Q: What does r2SCAN+rVV10 give for a surface Ti atom (bonded to 5 N, and to O of the adsorbate; 0.1 Å below the adsorbate-free surface's top heavy atom) beside intact adsorbed SiMe3(OEt) on bare TiN(100) (coverage 0.86 per nm²)?
A: The minimum bond distance r$_{min}$(Ti–N) is 2.06 Å, the largest bond length d(Ti–N) is 2.13 Å and the d(Ti–O_ads) is 2.40 Å.